First-principles data

Mode I cleavage on (010) in P in No. 64 (black-phosphorus type, axes a < c < b, cleaved between planes 3.22 Å apart) was studied in r2SCAN+rVV10 (remark: not checked against measurements), where its relaxed work of separation (both faces together, in the 1×1 cell) equals 0.445 J/m², its rigid work of separation (both faces together, unrelaxed) equals 0.446 J/m², its peak traction (in rigid separation) equals 2.20 GPa and its opening at the peak traction equals 0.64 Å. Mode I cleavage on (001) in TiSi2 in No. 63 (C49-type cell (a < c < b), separation between atomic layers spaced 1.78 Å, both cleaved surfaces exposing Ti and Si) was studied in r2SCAN+rVV10 on r2SCAN geometries (remark: not checked against measurements), where its relaxed work of separation (both faces together, in the 1×1 cell) equals 3.74 J/m², its rigid work of separation (both faces together, unrelaxed) equals 4.02 J/m² and its peak traction (in rigid separation, estimated at r2SCAN's peak opening) equals 36.2 GPa. Within PBEsol on rescaled r2SCAN geometries, mode I cleavage on (001) in BaTiO3 in No. 99 (tetragonal perovskite structure, with a stepped cut in a cell of 7.94 × 7.94 Å) (remark: not checked against measurements; may be of another magnetic state; in r2SCAN the structure is unstable, or nearly so, even before it's strained; may depend on the slab's thickness) is found to have a relaxed work of separation (both faces together, for the lowest structure found in r2SCAN) of 2.02 J/m². Mode I cleavage on (110) in TaN in No. 225 (a cut that shares one atomic plane's atoms between the two sides, with N outermost on one side and Ta on the other, reconstructed in a cell of 3.11 × 8.79 Å) was studied in r²SCAN (remark: not checked against measurements; in r2SCAN the structure is unstable, or nearly so, even before it's strained; may depend on the slab's thickness; r2SCAN probably overstates the clean faces' magnetism; the clean faces are a reconstruction, which may need heat to form; the slab may have begun to change phase, so it may depend on the thickness; the slab has begun to turn into another phase), where its relaxed work of separation (both faces together, for the lowest structure found in r2SCAN) equals 1.915 J/m². Cleavage through a sheet of Sn on Cu sites in the (111) plane of Cu in Fm-3m (18.09 Sn per nm² or 1 per primitive cell of the plane, neutral cell, cut between atomic planes 2.06 Å apart) was studied in r2SCAN+rVV10 on r2SCAN geometries (remark: not checked against measurements), where its relaxed work of separation (both faces together) equals 1.80 J/m². Within RPBE on rescaled r2SCAN geometries, (0001) cleavage through a layer of substitutional Cu on Ru sites in Ru in No. 194 (copper sheet concentration 7.9/nm², equivalent to 1 in every 2 primitive planar cells, neutral supercell, split at an interlayer distance of 2.13 Å) (remark: not checked against measurements; may be of another magnetic state) is found to have a relaxed work of separation (both faces together) of 3.90 J/m². Mode I cleavage on (100) in GeO2 in No. 136 (rutile form, two oxygen-terminated surfaces, layer spacing at the cut 0.50 Å before cleavage) was studied in r²SCAN (remark: not checked against measurements), where its relaxed work of separation (both faces together, in the 1×1 cell) equals 2.38 J/m², its rigid work of separation (both faces together, unrelaxed) equals 3.61 J/m², its peak traction (in rigid separation) equals 30.1 GPa, its opening at the peak traction equals 0.45 Å and its rigid work of separation per broken bond equals 1.43 eV. Within RPBE on rescaled r2SCAN geometries, mode I cleavage on (10-10) in Cd in No. 194 (reconstructed surfaces, 2.96 Å × 11.61 Å periodic cell, split where the atomic layer spacing is 1.71 Å) (remark: not checked against measurements; may depend on the slab's thickness) is found to have a relaxed work of separation (both faces together, for the lowest structure found in r2SCAN) of 0.602 J/m². Within HSE06 on r2SCAN geometries, mode I cleavage on (210) in LiF in No. 225 (cleaved across a 0.89 Å interlayer gap, symmetric mixed Li/F termination, surface reconstruction in a 3.99 Å × 8.92 Å supercell) (remark: not checked against measurements) is found to have a relaxed work of separation (both faces together, for the lowest structure found in r2SCAN) of 0.961 J/m². Mode I cleavage on (0001) in IrAl3 in No. 194 (Na3As structure type, 1.24 Å gap between the cut planes, Al termination on both surfaces) was studied in r²SCAN (remark: not checked against measurements; r2SCAN probably overstates the clean faces' magnetism; may depend on the slab's thickness), where its relaxed work of separation (both faces together, in the 1×1 cell) equals 2.93 J/m². Mode I cleavage on (100) in CaF2 in No. 225 (fluorite structure, stepped cleavage in a 3.84 Å × 7.69 Å in-plane supercell) was studied in HSE06 on r2SCAN geometries (remark: not checked against measurements; may depend on the slab's thickness), where its relaxed work of separation (both faces together, for the lowest structure found in r2SCAN) equals 1.588 J/m². Cleavage on the (11-20) plane of Zn in P63/mmc (with a stepped cut in a cell of 4.52 × 9.84 Å) was studied in RPBE on rescaled r2SCAN geometries (remark: not checked against measurements; may depend on the slab's thickness), where its relaxed work of separation (both faces together, for the lowest structure found in r2SCAN) equals 1.089 J/m².